First-principles data

Formula  Symmetry  Theory  Result
Hf$_{3}$RhCu$_{2}$Al$_{3}$  P$\bar{6}$2m, hexagonal  r²SCAN  electrons per atom (filled shells, Hf 5d) 3.0; band centre from the Fermi level (filled shells, Hf 5d) -2.07 eV; electrons per atom (filled shells, Rh 4d) 8.4; band centre from the Fermi level (filled shells, Rh 4d) -3.09 eV; electrons per atom (filled shells, Cu 3d) 9.6; band centre from the Fermi level (filled shells, Cu 3d) -3.59 eV
Ti$_{5}$CoSn$_{3}$  P6$_{3}$/mcm, hexagonal  r²SCAN  electrons per atom (filled shells, Ti 3d) 3.0; band centre from the Fermi level (filled shells, Ti 3d) -1.49 eV; electrons per atom (filled shells, Co 3d) 7.7; band centre from the Fermi level (filled shells, Co 3d) -2.80 eV; electrons per atom (filled shells, Sn 5s) 1.4; band centre from the Fermi level (filled shells, Sn 5s) -7.96 eV
La3Cr2CmV2O12  Pmm2  r2SCAN+U  electrons per atom (filled shells, O 2p) 4.9; band centre from the valence band top (filled shells, O 2p) -4.42 eV
BaCaCoF$_{6}$  P$\bar{3}$1c, trigonal  r2SCAN+U  electrons per atom (filled shells, Ba 5p) 5.9; band centre from the valence band top (filled shells, Ba 5p) -10.72 eV; electrons per atom (filled shells, Co 3d) 7.1; band centre from the valence band top (filled shells, Co 3d) -2.07 eV; electrons per atom (filled shells, F 2p) 5.8; band centre from the valence band top (filled shells, F 2p) -3.50 eV